[transition-state theory on r2SCAN+rVV10] amorphous HfO2 film surface with an areal OH density of 6.7/nm², tetrakis(dimethylamido)hafnium adsorbed on a full inhibitor layer of 1,3-dimethylimidazol-2-ylidene (bound by IMe + H* → C5H9N2*; 0.8 per nm²), 1.19 nm² cell, gas at 10 Pa (remark: not checked against measurements; crowded by its periodic images; one patch of a glass that a learned potential made; with estimated vibrations): log10 of the equilibrium fractional coverage by the intact molecule, ignoring reactions (250 °C) = -1.7
[transition-state theory on rev-vdW-DF2//r2SCAN+rVV10] H/Co(0001) (θ = 1 ML, fcc hollows), butanethiol adsorbed, 0.84 nm² cell, gas at 10 Pa (remark: not checked against measurements): log10 of the equilibrium fractional coverage by the intact molecule, ignoring reactions (250 °C) = -8.1
[transition-state theory on HSE06-D3(BJ)//r2SCAN+rVV10] amorphous SiO2 film surface with an areal OH density of 4.1/nm², MoO2Cl2 adsorbed on a full inhibitor layer of butylphosphonic acid (bound by BuPO3H2 + OH* → PC4H10O3* + H2O; 3.4 per nm²), less one molecule per cell,, 1.45 nm² cell, gas at 10 Pa (remark: not checked against measurements; one patch of a glass that a learned potential made; the slab has a lower form; with estimated vibrations): log10 of the equilibrium fractional coverage by the intact molecule, ignoring reactions (400 °C) = -3.6
[transition-state theory on optB88-vdW//r2SCAN+rVV10] clean Ru(0001), trimethylaluminium adsorbed on a full inhibitor layer of (dimethylamino)trimethylsilane (bound by SiMe3(NMe2) → SiC5H14N* + ½ H2; 1.9 per nm²), less one molecule per cell,, 1.57 nm² cell, gas at 10 Pa (remark: not checked against measurements; with estimated vibrations): log10 of the equilibrium fractional coverage by the intact molecule, ignoring reactions (250 °C) = 0.0
[transition-state theory on rev-vdW-DF2//r2SCAN+rVV10] clean Cu(111), (cyclopentadienyl)tris(dimethylamido)hafnium adsorbed on a full inhibitor layer of benzenethiol (bound by PhSH → C6H5S* + ½ H2; 5.4 per nm²), less one molecule per cell,, 1.48 nm² cell, gas at 10 Pa (remark: not checked against measurements; with estimated vibrations): log10 of the equilibrium fractional coverage by the intact molecule, ignoring reactions (250 °C) = -10.5
[transition-state theory on r2SCAN+rVV10] amorphous Al2O3 film surface with an areal OH density of 7.2/nm², phenylphosphonic acid adsorbed, 1.11 nm² cell, gas at 10 Pa (remark: not checked against measurements; includes a surface proton's move; one patch of a glass that a learned potential made; the slab has a lower form): log10 of the equilibrium fractional coverage by the intact molecule, ignoring reactions (250 °C) = 0.0
[transition-state theory on ωB97M-V//r2SCAN+rVV10] amorphous Si3N4, surface groups: 4.3 NH2/nm² + 4.3 NH/nm², H2O adsorbed on a full inhibitor layer of benzenethiol (bound by PhSH + NH2* → C6H5S* + NH3; 3.4 per nm²), 1.16 nm² cell, gas at 10 Pa (remark: r2SCAN+rVV10 missed its lab check on layers' densities and losses; one patch of a glass that a learned potential made; the slab has a lower form): log10 of the equilibrium fractional coverage by the intact molecule, ignoring reactions (250 °C) = -9.9
[transition-state theory on rev-vdW-DF2//r2SCAN+rVV10] bare TiN(100), MoCl5 adsorbed on a full inhibitor layer of methanethiol (bound by MeSH → CH3S* + ½ H2; 6.2 per nm²), less one molecule per cell,, 1.78 nm² cell, gas at 10 Pa (remark: not checked against measurements; it binds more strongly between the inhibitors; its electronic state is in doubt; the adsorbed precursor is ionized, so this holds only at about one per cell; with estimated vibrations): log10 of the equilibrium fractional coverage by the intact molecule, ignoring reactions (400 °C) = -5.4
[transition-state theory on rev-vdW-DF2//r2SCAN+rVV10] amorphous TiO2 film surface with an areal OH density of 4.1/nm², H2O adsorbed on a full inhibitor layer of ethanol (bound by EtOH + OH* → C2H5O* + H2O; 4.1 per nm²), 1.46 nm² cell, gas at 10 Pa (remark: r2SCAN+rVV10 missed its lab check on layers' densities and losses; one patch of a glass that a learned potential made): log10 of the equilibrium fractional coverage by the intact molecule, ignoring reactions (250 °C) = -6.1
[transition-state theory on r2SCAN+rVV10] clean W(110), tetrakis(ethylmethylamido)hafnium adsorbed on a full inhibitor layer of butanethiol (bound by BuSH → C4H9* + S* + ½ H2; 2.7 per nm²), 1.48 nm² cell, gas at 10 Pa (remark: not checked against measurements; with estimated vibrations): log10 of the equilibrium fractional coverage by the intact molecule, ignoring reactions (250 °C) = -6.9
[transition-state theory on r2SCAN+rVV10] clean Mo(110), MoO2Cl2 adsorbed on a full inhibitor layer of butanal (bound by butanal → C4H7O* + ½ H2; 5.9 per nm²), 1.54 nm² cell, gas at 10 Pa (remark: not checked against measurements; it binds more strongly between the inhibitors; the adsorbed precursor is ionized, so this holds only at about one per cell; with estimated vibrations): log10 of the equilibrium fractional coverage by the intact molecule, ignoring reactions (400 °C) = -7.9
[transition-state theory on optB88-vdW//r2SCAN+rVV10] clean C54-TiSi2(001) surface, MoO2Cl2 adsorbed on a full inhibitor layer of 3-hexyne (bound by hexyne → C6H9* + H*; 2.6 per nm²), less one molecule per cell,, 1.57 nm² cell, gas at 10 Pa (remark: not checked against measurements; its electronic state is in doubt; the slab has a lower form; with estimated vibrations): log10 of the equilibrium fractional coverage by the intact molecule, ignoring reactions (400 °C) = 0.0